We ran HSE06+D3(BJ) on a sheet of GdTe3 (space group Cmcm) (layer count 2) and found that its calculated electronic band gap is 0.0 eV.
We ran HISS on CaBa5 (space group P-62m) and found that its calculated electronic band gap is 0.0 eV.
We ran DFT-HSE06 on the (100) surface of PdAl3 (space group Pnma) (16.8 Å film) and found that its calculated electronic band gap is 0.0 eV.
We ran DFT-HSE06 on Cu2CdGeSSe3 (space group Cm) and found that its calculated electronic band gap is 1.1 eV.